thermal ALD of TiSi2 on Si-terminated C49-TiSi2(021) (axes a < c < b) from Ti(CH3)2Cp2, then SiH3N(CH3)2, doses: 10 Pa for 2 s then 100 Pa for 10 s, with 5 s purges | a mean-field microkinetic model on rev-vdW-DF2 (worse than guessing on published processes) (remark: this model missed its lab check; the model has no sink for the precursor's carbon, so any that stays limits growth; no growth of TiSi2, with solid C favoured; that may be false, as this functional puts deposition too far uphill) | net areal density of Si atoms added per cycle at 100 °C: 0.00 atoms/nm² | net areal density of Ti atoms added per cycle at 100 °C: 0.00 atoms/nm² | net areal density of Si atoms added per cycle at 200 °C: 0.00 atoms/nm² | net areal density of Ti atoms added per cycle at 200 °C: 0.00 atoms/nm²